DFT results

According to hybrid DFT (HSE06), Au substituting for Zn (site 1 of 3) in YbZn11 (space group I41/amd) (1 in 22) (remark: doubtful) has a near-Fermi-level density of states (DOS, window half-width ≈ 0.4 eV) of 0.172 states/eV per atom.
According to DFT (r2SCAN), a neutral iridium-site vacancy (next to 4 Al and 7 Cu) in Ir2Cu3Al3 (space group No. 156) (supercell size: 32 atoms) has a near-Fermi-level density of states (DOS, window half-width ≈ 0.4 eV) of 0.369 states/eV per atom.
According to HSEsol, SrRhAuGa2 (space group Cmme) has a near-Fermi-level density of states (DOS, window half-width ≈ 0.4 eV) of 0.311 states/eV per atom.
According to DFT (r2SCAN), U2RhC2 (space group No. 139) has a near-Fermi-level density of states (DOS, window half-width ≈ 0.4 eV) of 0.954 states/eV per atom, a spin polarisation in the vicinity of the Fermi level of 71.98 % and a maximum spin magnetic moment on a single atom of 1.170 μ_B.
At the hybrid DFT (HSE06) level, AgIn4Bi (space group No. 6) shows a near-Fermi-level density of states (DOS, window half-width ≈ 0.4 eV) of 0.364 states/eV per atom.
According to hybrid DFT (HSE06), a neutral oxygen-site vacancy (3-fold site) in YWO4 (space group No. 65) (supercell size: 24 atoms) has a near-Fermi-level density of states (DOS, window half-width ≈ 0.4 eV) of 0.106 states/eV per atom.
At the hybrid DFT (HSE06) level, Au2Ag7InSn2 (space group No. 156) shows a near-Fermi-level density of states (DOS, window half-width ≈ 0.4 eV) of 0.268 states/eV per atom.
According to DFT (PBEsol), neutral silver on the scandium site (next to 7 Ag, 1 Cu and 6 Sc) in Sc6Ag5Cu (space group No. 71) (supercell size: 24 atoms) has a near-Fermi-level density of states (DOS, window half-width ≈ 0.4 eV) of 0.850 states/eV per atom.
At the DFT (PBEsol) level, a nitrogen dopant on an oxygen site in Sc2Ti2Sn2O (space group No. 139) (1 of 5 replaced) shows a near-Fermi-level density of states (DOS, window half-width ≈ 0.4 eV) of 0.808 states/eV per atom.
At the TM level, LiO8 (space group No. 2) (remark: doubtful: a missing or small moment may come from starting with too little spin, or none) shows a near-Fermi-level density of states (DOS, window half-width ≈ 0.4 eV) of 0.324 states/eV per atom.
According to OFR2, Fe2Co3Al (space group P2/m) has a near-Fermi-level density of states (DOS, window half-width ≈ 0.4 eV) of 0.420 states/eV per atom, a spin polarisation in the vicinity of the Fermi level of -9.06 % and a maximum spin magnetic moment on a single atom of 2.838 μ_B.
According to DFT (r2SCAN), La3YSc2O6 (space group No. 12) has a near-Fermi-level density of states (DOS, window half-width ≈ 0.4 eV) of 0.328 states/eV per atom and a LaYO2–LaScO2 mixing energy (R-3m endmembers as reference) of 4.723 meV per atom.